the CH adlayer on the Si-terminated C54 TiSi2(111) surface (supercell area of 1.36 nm²) was studied in optB88-vdW//rev-vdW-DF2 (remark: not checked against measurements; the surface itself rearranges), where its mean formation energy per adsorbate (5.1 per nm², against CH4(g) and H2(g)) equals 1.10 eV, its mean formation energy per adsorbate (8.8 per nm², against CH4(g) and H2(g)) equals 1.29 eV, its mean formation energy per adsorbate (11.0 per nm², against CH4(g) and H2(g)) equals 1.36 eV and its mean formation energy per adsorbate (11.7 per nm², against CH4(g) and H2(g)) equals 1.46 eV.
Within rev-vdW-DF2, CH* on Mo(110) (supercell area of 1.12 nm²) is found to have a mean formation energy per adsorbate (14.3 per nm², against CH4(g) and H2(g)) of 1.10 eV.